[LAK on r2SCAN geometries] amorphous Ga-Zn-O with Ga:Zn = 5:1, O atom (bonded to 2 Ga and 1 Zn; to 3 Ga without the defect; 2.92 Å from the defect) at an O vacancy (charge 0; the missing O was bonded to 2 Ga and 1 Zn; nearest metals Ga at 1.3 Å, Zn at 1.8 Å, Ga at 2.4 Å, Ga at 2.9 Å and Zn at 3.5 Å) (remark: such values missed their lab check; a learned potential made the glass): C_Q(¹⁷O) = 4.33 MHz
[HSE06 on r2SCAN geometries] amorphous In-Ga-O with In:Ga = 1:2, O atom (bonded to 2 In and 2 Ga; 2.78 Å from the defect) at interstitial H (charge -1; as H on metal; nearest metals Ga at 1.8 Å, In at 2.0 Å, In at 2.7 Å, Ga at 3.2 Å and In at 3.4 Å) (remark: such values missed their lab check; a learned potential made the glass; usually not the lowest form at this charge): C_Q(¹⁷O) = -2.02 MHz
[HSE06 on r2SCAN geometries] amorphous Ga-Zn-O with Ga:Zn = 2:1, O atom (bonded to 2 Ga and 1 Zn; 2.93 Å from the defect) at interstitial H (charge -1; as H on metal; nearest metals Zn at 1.7 Å, Zn at 1.7 Å, Ga at 2.5 Å, Ga at 3.1 Å and Ga at 3.3 Å) (remark: such values missed their lab check; a learned potential made the glass; usually not the lowest form at this charge; includes a lasting rearrangement of the glass): C_Q(¹⁷O) = 5.57 MHz
[LAK on r2SCAN geometries] amorphous multicomponent oxide with In, Ga and Zn cations in a mole ratio of 3:1:1, O atom (bonded to 4 In; 2.93 Å from the defect) at an O vacancy with one H 2.1 Å away (charge -1; as H on metal; the missing O was bonded to 1 In and 3 Zn; the metals nearest to the vacant site are Zn at 1.6 Å, Zn at 1.9 Å, In at 2.0 Å, Zn at 2.7 Å and Zn at 3.3 Å) (remark: such values missed their lab check; a learned potential made the glass; it may ionize in a larger cell; metals trap two of the electrons, and in HSE06 such forms are almost never as stable as charge +1): C_Q(¹⁷O) = 1.80 MHz
[HSE06 on r2SCAN geometries] amorphous multicomponent oxide with In, Ga and Zn cations in a mole ratio of 1:4:1, O atom (bonded to 1 In and 2 Ga at 1.83 to 2.27 Å), defect-free quenched configuration #5 (remark: such values missed their lab check; a learned potential made the glass): C_Q(¹⁷O) = 5.65 MHz
[DFT-r2SCAN] melt-quenched amorphous InGaZnO4 (quench rate 270 K/ps), O atom (bonded to 2 In and 1 Ga; to 2 In, 1 Ga and 1 Zn without the defect; 3.22 Å from the defect) at an O vacancy with one H 4.6 Å away (charge +1; as H on metal; the missing O was bonded to 1 In and 3 Zn; the metals nearest to the vacant site are Zn at 1.9 Å, Zn at 2.3 Å, In at 2.6 Å, Zn at 2.9 Å and Ga at 3.2 Å) (remark: such values missed their lab check; a learned potential made the glass; includes a lasting rearrangement of the glass): C_Q(¹⁷O) = 2.51 MHz, η (EFG) = 0.59
[HSE06 on r2SCAN geometries] amorphous multicomponent oxide with In, Ga and Zn cations in a mole ratio of 1:3:6, O atom (bonded to 1 Ga and 3 Zn at 1.87 to 2.06 Å), defect-free quenched configuration #5 (remark: such values missed their lab check; a learned potential made the glass; the sign means little, as η is near 1): C_Q(¹⁷O) = 1.92 MHz
[DFT-r2SCAN] amorphous In-Ga-Zn oxide (In:Ga:Zn = 2:3:1), O atom (bonded to 3 In and 1 Zn at 1.95 to 2.21 Å), defect-free, quenched sample 4 (remark: such values missed their lab check; a learned potential made the glass): C_Q(¹⁷O) = -1.27 MHz, η (EFG) = 0.75
[HSE06 on r2SCAN geometries] amorphous In2O3 (a-In2O3), O atom (bonded to 4 In; 2.65 Å from the defect) at an O vacancy with one H 2.8 Å away (charge -1; as H on metal; the missing O was bonded to 4 In; the metals nearest to the vacant site are In at 1.8 Å, In at 2.1 Å, In at 2.1 Å, In at 2.6 Å and In at 3.7 Å) (remark: such values missed their lab check; a learned potential made the glass; it may ionize in a larger cell; metals trap two of the electrons, and in HSE06 such forms are almost never as stable as charge +1; the sign means little, as η is near 1): C_Q(¹⁷O) = -2.68 MHz
[DFT-r2SCAN] amorphous In-Zn oxide (In:Zn = 2:1), O atom (bonded to 1 In and 3 Zn; 2.49 Å from the defect) at interstitial H (charge -1; as a hydroxyl; nearest metals Zn at 2.4 Å, Zn at 2.5 Å, Zn at 2.5 Å, Zn at 2.6 Å and In at 3.0 Å) (remark: such values missed their lab check; a learned potential made the glass; it may ionize in a larger cell; metals trap two of the electrons, and in HSE06 such forms are almost never as stable as charge +1; the sign means little, as η is near 1): C_Q(¹⁷O) = -2.72 MHz, η (EFG) = 0.93
[DFT-r2SCAN] amorphous In-Ga-O with In:Ga = 3:1, O atom (bonded to 3 In and 1 Ga; to 2 In and 1 Ga without the defect; 2.56 Å from the defect) at an O vacancy holding one H (charge +1; as H on metal; the missing O was bonded to 3 In and 1 Ga; nearest metals Ga at 2.0 Å, In at 2.1 Å, In at 2.2 Å, In at 2.4 Å and In at 3.6 Å) (remark: such values missed their lab check; a learned potential made the glass): C_Q(¹⁷O) = 2.81 MHz, η (EFG) = 0.76
[LAK on r2SCAN geometries] amorphous Ga2O3, O atom (bonded to 3 Ga; 3.70 Å from the defect) at an O vacancy with one H 2.4 Å away (charge -1; as H on metal; the missing O was bonded to 4 Ga; the metals nearest to the vacant site are Ga at 1.2 Å, Ga at 1.5 Å, Ga at 3.2 Å, Ga at 3.4 Å and Ga at 3.4 Å) (remark: such values missed their lab check; a learned potential made the glass; metals trap two of the electrons): C_Q(¹⁷O) = 5.21 MHz
[DFT-r2SCAN] amorphous multicomponent oxide with In, Ga and Zn cations in a mole ratio of 2:1:3, O atom (bonded to 3 In and 1 Ga; 2.88 Å from the defect) at an O vacancy holding two H (charge 0; as two H on metals; the missing O was bonded to 3 In and 1 Zn; nearest metals In at 2.0 Å, In at 2.1 Å, Zn at 2.5 Å, In at 2.6 Å and Zn at 3.2 Å) (remark: such values missed their lab check; a learned potential made the glass): C_Q(¹⁷O) = 3.46 MHz, η (EFG) = 0.59
[LAK on r2SCAN geometries] amorphous In-Ga oxide (In:Ga = 1:5), O atom (bonded to 3 Ga; 2.67 Å from the defect) at an O vacancy holding one H (charge +1; as H on metal; the missing O was bonded to 3 Ga; nearest metals Ga at 1.8 Å, Ga at 2.0 Å, Ga at 2.1 Å, Ga at 3.1 Å and Ga at 3.6 Å) (remark: such values missed their lab check; a learned potential made the glass): C_Q(¹⁷O) = 5.01 MHz
[DFT-r2SCAN] amorphous In-Zn-O with In:Zn = 1:2, O atom (bonded to 2 In and 2 Zn; 3.27 Å from the defect) at an O vacancy (charge 0; the missing O was bonded to 4 Zn; nearest metals Zn at 1.6 Å, Zn at 1.7 Å, Zn at 1.8 Å, Zn at 2.4 Å and Zn at 3.4 Å) (remark: such values missed their lab check; a learned potential made the glass): C_Q(¹⁷O) = 1.83 MHz, η (EFG) = 0.77
[LAK on r2SCAN geometries] amorphous Ga-Zn-O with Ga:Zn = 1:1, O atom (bonded to 2 Ga and 2 Zn; to 2 Ga and 1 Zn without the defect; 3.15 Å from the defect) at an O vacancy holding two H (charge +2; as one H on metal and a hydroxyl; the missing O was bonded to 2 Ga and 1 Zn; nearest metals Ga at 1.9 Å, Ga at 1.9 Å, Ga at 3.5 Å, Zn at 3.8 Å and Ga at 3.8 Å) (remark: such values missed their lab check; a learned potential made the glass; includes a lasting rearrangement of the glass): C_Q(¹⁷O) = 4.36 MHz
[HSE06 on r2SCAN geometries] amorphous Ga-Zn-O with Ga:Zn = 1:2, O atom (bonded to 1 Ga and 2 Zn; 2.67 Å from the defect) at an O vacancy (charge +2; the missing O was bonded to 1 Ga and 3 Zn; nearest metals Ga at 2.1 Å, Zn at 2.3 Å, Zn at 2.4 Å, Zn at 2.5 Å and Zn at 3.2 Å) (remark: such values missed their lab check; a learned potential made the glass): C_Q(¹⁷O) = 3.17 MHz
[LAK on r2SCAN geometries] amorphous multicomponent oxide with In, Ga and Zn cations in a mole ratio of 3:2:1, O atom (bonded to 1 In, 1 Ga and 1 Zn; 2.92 Å from the defect) at an O vacancy holding one H (charge -1; as H on metal; the missing O was bonded to 2 In and 2 Ga; nearest metals Ga at 1.7 Å, Ga at 1.9 Å, In at 2.9 Å, In at 3.4 Å and In at 3.4 Å) (remark: such values missed their lab check; a learned potential made the glass; it may ionize in a larger cell; metals trap two of the electrons, and in HSE06 such forms are almost never as stable as charge +1; includes a lasting rearrangement of the glass): C_Q(¹⁷O) = 3.72 MHz
[HSE06 on r2SCAN geometries] amorphous In-Zn oxide (In:Zn = 1:5), O atom (bonded to 2 In and 2 Zn; 3.00 Å from the defect) at an O vacancy holding two H (charge 0; as two H on metals; the missing O was bonded to 2 In and 2 Zn; nearest metals Zn at 1.9 Å, In at 2.2 Å, In at 2.5 Å, Zn at 2.7 Å and Zn at 3.6 Å) (remark: such values missed their lab check; a learned potential made the glass): C_Q(¹⁷O) = 2.78 MHz
[LAK on r2SCAN geometries] amorphous Ga-Zn-O with Ga:Zn = 1:5, O atom (bonded to 4 Zn; 2.90 Å from the defect) at an O vacancy holding one H (charge +1; as H on metal; the missing O was bonded to 4 Zn; nearest metals Zn at 1.6 Å, Zn at 2.0 Å, Zn at 2.1 Å, Zn at 2.9 Å and Zn at 3.5 Å) (remark: such values missed their lab check; a learned potential made the glass): C_Q(¹⁷O) = 2.33 MHz
[LAK on r2SCAN geometries] amorphous In-Ga-Zn oxide (In:Ga:Zn = 1:3:2), O atom (bonded to 2 In and 2 Zn; 3.82 Å from the defect) at interstitial H (charge +1; as a hydroxyl; nearest metals Ga at 2.4 Å, Ga at 2.5 Å, Ga at 2.5 Å, Zn at 2.6 Å and In at 3.1 Å) (remark: such values missed their lab check; a learned potential made the glass): C_Q(¹⁷O) = -1.99 MHz
[DFT-r2SCAN] amorphous In-Ga-O with In:Ga = 2:1, O atom (bonded to 1 In and 2 Ga at 1.84 to 2.13 Å), defect-free quenched configuration #5 (remark: such values missed their lab check; a learned potential made the glass): C_Q(¹⁷O) = 5.79 MHz, η (EFG) = 0.51
[DFT-r2SCAN] amorphous In-Zn-O with In:Zn = 5:1, O atom (bonded to 4 In; 2.71 Å from the defect) at an O vacancy holding two H (charge 0; as two H on metals; the missing O was bonded to 3 In; nearest metals In at 1.8 Å, In at 2.2 Å, In at 2.3 Å, In at 3.1 Å and In at 3.3 Å) (remark: such values missed their lab check; a learned potential made the glass; includes a lasting rearrangement of the glass): C_Q(¹⁷O) = 2.66 MHz, η (EFG) = 0.85
[HSE06 on r2SCAN geometries] amorphous multicomponent oxide with In, Ga and Zn cations in a mole ratio of 10:1:1, O atom (bonded to 3 In; 3.05 Å from the defect) at an O vacancy (charge 0; the missing O was bonded to 3 In and 1 Ga; nearest metals Ga at 1.7 Å, In at 1.9 Å, In at 2.4 Å, In at 2.9 Å and In at 3.5 Å) (remark: such values missed their lab check; a learned potential made the glass): C_Q(¹⁷O) = 4.37 MHz